Calculated properties

[SOGGA11] CsNa2SbSeS3 (space group Cm, #8) (remark: doubtful: it includes the strain energy of another functional's geometry): enthalpy of mixing ΔH_mix from the I-42m end members CsNa2SbSe4 and CsNa2SbS4 = 4.872 meV atom⁻¹